Calculated properties

Ni$_{2}$PdZr (space group P4/mmm) was studied in DFT (r2SCAN), where its wavelength (dip in reflectance) equals 480 nm and its reflectance (dip in reflectance) equals 60 %.
AgCCrY$_{2}$ (space group P4/mmm) was studied in DFT (r2SCAN), where its wavelength (dip in reflectance) equals 550 nm and its reflectance (dip in reflectance) equals 39 %.
Within DFT (r2SCAN), HfIr$_{4}$Y$_{3}$ (space group P4/mmm) is found to have a wavelength (dip in reflectance) of 420 nm and a reflectance (dip in reflectance) of 34 %.
Within DFT (r2SCAN), LaPbRh (space group P$\bar{6}$2m) is found to have a wavelength (dip in reflectance) of 420 nm and a reflectance (dip in reflectance) of 46 %.
CoHf$_{2}$Rh (space group P4/mmm) was studied in DFT (r2SCAN), where its wavelength (dip in reflectance) equals 520 nm and its reflectance (dip in reflectance) equals 40 %.
Rh$_{3}$Ti$_{2}$Zn (space group P$\bar{3}$m1) was studied in DFT (r2SCAN), where its wavelength (dip in reflectance) equals 650 nm and its reflectance (dip in reflectance) equals 47 %.
Ga$_{6}$Ru (space group Cmcm) was studied in DFT (r2SCAN), where its wavelength (dip in reflectance) equals 470 nm and its reflectance (dip in reflectance) equals 60 %.
Within DFT (r2SCAN), La5Ru2Pt (space group I4/mcm) is found to have a wavelength (dip in reflectance) of 410 nm and a reflectance (dip in reflectance) of 52 %.
Within DFT (r2SCAN), Fe4Ir (space group I4/m) is found to have a wavelength (dip in reflectance) of 420 nm and a reflectance (dip in reflectance) of 51 %.
Ba$_{2}$Ca$_{6}$Pt (space group Fm$\bar{3}$m) was studied in DFT (r2SCAN), where its wavelength (dip in reflectance) equals 630 nm and its reflectance (dip in reflectance) equals 57 %.
CaYS2 (space group P4/mmm) was studied in DFT (r2SCAN), where its wavelength (dip in reflectance) equals 480 nm and its reflectance (dip in reflectance) equals 2 %.
Within DFT (r2SCAN), RuY$_{2}$Zn (space group P4/mmm) is found to have a wavelength (dip in reflectance) of 400 nm and a reflectance (dip in reflectance) of 44 %.